We ran PBEsol on HSE06 geometries on a nearest-neighbor B_Al–O_N pair in aluminum nitride (AlN) (charge 0, spin 1/2, about Cs symmetry, nucleus: Al with 4 N at 1.87 to 1.90 Å, 4.82 Å from the atom with the most spin, mean of 2 alike) and found that its quadrupole coupling constant C_Q(²⁷Al) is 2.16 MHz and its spin density integrated over the atom's Voronoi cell is 0.005 electrons.